The Si_Ge defect in Ni5Ge3 in No. 193 (1 in every 12 substituted) was studied in DFT-r2SCAN, where its density of states within about 0.4 eV of the Fermi level equals 0.386 states/eV per atom.
A (001)-oriented surface of ScSeS in No. 12 (slab thickness = 20.2 Å) was studied in DFT-HSE06, where its electron affinity equals 4.17 eV.
A (110)-oriented surface of Y5PtZn4 in No. 123 (slab thickness = 10.0 Å) was studied in PET-OMat-S (machine-learned potential), where its surface energy equals 0.92 J/m2.
Within DFT-PBEsol, the V_Se^0 defect (site 1 of 3) in CaSn4Se5 in No. 71 (30-atom host supercell, chemical potentials taken from the elemental phases) is found to have a formation energy of 2.69 eV.
The La_Y defect in Ca4Y3ScTe8 in No. 166 (1 in every 6 substituted) was studied in mBEEF, where its density of states within about 0.4 eV of the Fermi level equals 0.502 states/eV per atom.
Within DFT-r2SCAN, Sb substituting for Pd (site 2 of 3) in vysotskite (PdS) in P42/m (12.5% Sb) is found to have a lattice constant a of 6.659 Å, a lattice constant c of 6.641 Å, a mean distance from the doped site to its 4 nearest neighbours of 2.636 Å and a change in volume per atom of 5.876 %.
Within r²SCAN+rVV10, the O_F defect (next to 2 Ni and 1 Zn) in SrNi2ZnF8 in No. 65 (1 in every 32 substituted) is found to have a substitution energy of 2.76 eV.
KSnFBr2 in P21/m was studied in rVV10, where its formation energy equals -1.88 eV/atom.
A (11-20)-oriented surface of CoRhF6 in No. 148 (slab thickness = 7.4 Å) was studied in DFT-r2SCAN, where its mean distance to the nearest neighbour equals 1.881 Å, its distance between the film's outermost nuclei equals 7.856 Å and its shortest distance between two atoms equals 1.722 Å.
CrPt2Ni in I-4m2 was studied in PBEsol+DMFT, where its largest lasting moment of a d shell in the paramagnet equals 2.460 μB and its largest instantaneous moment of a d shell equals 3.055 μB.
Within DFT-HSE06, a (10-10)-oriented surface of Mg3La3PdIn2 in No. 189 (slab thickness = 19.8 Å) is found to have a work function of 2.97 eV.
Within SOGGA, the V_N^0 defect (site 2 of 4) in Ti3Nb2CN4 in No. 107 (50-atom simulation cell) is found to have a density of states within about 0.4 eV of the Fermi level of 0.402 states/eV per atom.